DFT (r2SCAN) predicts that CoFe$_3$Ac$_2$Si$_4$ (space group P-4m2, tetragonal) has an average Bader charge of Ac of 1.67 e, an average Bader charge of Fe of -0.13 e, an average Bader charge of Co of -0.43 e and an average Bader charge of Si of -0.63 e.
DFT (r2SCAN) gives AlCuNi$_2$ (space group P4/mmm, tetragonal) an average Bader charge of Ni of -0.79 e, an average Bader charge of Cu of -0.36 e and an average Bader charge of Al of 1.94 e.
DFT (r2SCAN) gives PbZn2F6 (space group P-31m) an average Bader charge of Pb of 1.66 e, an average Bader charge of Zn of 1.51 e and an average Bader charge of F of -0.78 e.
DFT (r2SCAN) predicts that Cu$_2$IrNi (space group P4mm, tetragonal) has an average Bader charge of Ni of 0.16 e, an average Bader charge of Ir of -0.32 e and an average Bader charge of Cu of 0.08 e.
r2SCAN+rVV10 gives C14H18BrNO3 (space group P-1) an average Bader charge of C of 0.26 e, an average Bader charge of H of 0.07 e, an average Bader charge of O of -1.20 e, an average Bader charge of N of -1.27 e and an average Bader charge of Br of -0.12 e.
DFT (r2SCAN) predicts that Al$_3$PtHf$_2$ (space group P6$_3$/mmc, hexagonal) has an average Bader charge of Hf of 1.14 e, an average Bader charge of Pt of -3.91 e and an average Bader charge of Al of 0.55 e.
DFT (r2SCAN) predicts that NiRuPt2 (space group Pmmm) has an average Bader charge of Ni of 0.37 e, an average Bader charge of Ru of 0.38 e and an average Bader charge of Pt of -0.38 e.
r2SCAN+rVV10 predicts that C$_{12}$H$_{16}$N$_2$O$_6$S$_2$ (space group P2$_1$/c, monoclinic) has an average Bader charge of C of 0.01 e, an average Bader charge of H of 0.25 e, an average Bader charge of O of -1.41 e, an average Bader charge of N of -1.16 e and an average Bader charge of S of 3.37 e.
DFT (r2SCAN) predicts that FrNH2 (space group P21/m) has an average Bader charge of Fr of 0.83 e, an average Bader charge of N of -1.34 e and an average Bader charge of H of 0.25 e.
r2SCAN+U gives MnCaSiO$_4$ (space group Cmcm, orthorhombic) an average Bader charge of Ca of 1.62 e, an average Bader charge of Mn of 1.50 e, an average Bader charge of Si of 3.30 e and an average Bader charge of O of -1.60 e.
DFT (r2SCAN) gives SrCuSn2 (space group Cmcm) an average Bader charge of Sr of 1.39 e, an average Bader charge of Cu of -0.43 e and an average Bader charge of Sn of -0.48 e.
DFT (r2SCAN) gives MgAg$_4$F$_7$ (space group C2/m, monoclinic) an average Bader charge of Ag of 0.89 e, an average Bader charge of Mg of 1.79 e and an average Bader charge of F of -0.77 e.
DFT (r2SCAN) gives SnSc$_8$ (space group I4/mmm, tetragonal) an average Bader charge of Sn of -2.47 e.
r2SCAN+rVV10 gives Dy$_4$Sb$_3$ (space group I-43d, cubic) an average Bader charge of Dy of 1.38 e and an average Bader charge of Sb of -1.84 e.
DFT (r2SCAN) gives Hf$_3$N$_4$ (space group R-3m, rhombohedral) an average Bader charge of Hf of 2.41 e and an average Bader charge of N of -1.81 e.
DFT (r2SCAN) predicts that Cr$_2$MnCoSe$_6$ (space group R3, rhombohedral) has an average Bader charge of Co of 0.65 e, an average Bader charge of Mn of 1.16 e, an average Bader charge of Cr of 1.24 e and an average Bader charge of Se of -0.72 e.